Within HSEsol, Cs₂Pd₂Se₅ (Fmmm, #69) is found to have an enthalpy of formation of -0.72 eV/atom.
MnAs2O7 (C2) (ion: Mg, by: interstitial) was studied in the learned potential PET-OMat (on structures that it relaxed and DFT didn't), where its migration energy of interstitial magnesium from a machine-learned potential equals 1.49 eV and its Em (Mg_i, 3D, MLIP) equals 2.65 eV.
Within DFT-HSE06, BN (R3m, #160) is found to have a calculated band gap Eg of 7.11 eV. In experiments on BN (hexagonal, P63/mmc), the band gap is 5.9 eV.
Within DFT-r2SCAN, Cs₂LiYH₆ (Fm3̄m, #225) is found to have an enthalpy of formation of -0.36 eV/atom.
Mn₆Sb₂Se₃ (R3m, #160) was studied in r2SCAN+rVV10, where its mass density equals 5.97 g/cm³, its energy above the lowest-energy combination of other phases equals 121 meV/atom, its cohesive energy (E_coh) equals 3.61 eV/atom and its total DOS at the Fermi energy equals 0.35 per eV per atom.
Within DFT-r2SCAN, K₂Ca₂CuO₂(CO₃)₂ (Fmmm, #69) is found to have a cell volume per atom of 13.2 Å^3/atom.
NaY₂CuS₄ (C2/m, #12) was studied in DFT-r2SCAN, where its cell volume per atom equals 22.2 Å^3/atom.
Sb₂O₂S (Pmmn, #59) was studied in r2SCAN+D4, where its mass density equals 4.41 g/cm³ and its energy above the lowest-energy combination of other phases equals 93 meV/atom.
Within DFT-r2SCAN, YbCd2Sb2 (P-3m1) is found to have a cell volume per atom of 28.4 Å^3/atom.
La8I7 (P-6m2) was studied in DFT-r2SCAN, where its calculated band gap Eg equals 0.00 eV.
Within DFT-r2SCAN, CaRe₂O₇ (Cmc2₁, #36) is found to have a maximum local moment m_max of 0.22 μB, a magnetization of 0.00 T and an energy gain of the FM state over the most stable alternative spin configuration of -32 meV per magnetic atom.
Within r2SCAN+U, K₂MnVCl₆ (R3̄, #148) is found to have a total magnetic moment per atom of 0.80 μB/atom.
Y₄Co₂Zn₃ (P2/m, #10) was studied in DFT-r2SCAN, where its enthalpy of formation equals -0.24 eV/atom.
AsNS₂F₆ (C2/m, #12) was studied in rev-vdW-DF2, where its enthalpy of formation equals -1.46 eV/atom. When AsNS2F6 (phase not stated) is measured, the formation enthalpy is -1413.8 kJ/mol (298 K, fluorine reaction calorimetry).
Rb₄BeP₂ (C2/m, #12) was studied in r2SCAN+rVV10, where its calculated direct gap Eg^dir equals 1.86 eV.
AlMoCl₆ (R3̄, #148) was studied in r2SCAN+U+rVV10, where its cell volume per atom equals 23.0 Å^3/atom.